{"formula": "a shorted capacitor of polar (Pca21) Hf0.5Zr0.5O2 (001) between W(110) electrodes", "case": "8 cation planes thick, ordered alloy, bcc W strained to fit the film, abrupt single-domain model, polarization counted from cubic fluorite, polarized from bottom to top, with one added O atom in the top electrode, one per 79 Å², neutral cell", "xc": "r2SCAN+rVV10", "remark": "not checked against measurements", "shortest relaxed O–W distance from the added O [Å]": 1.97}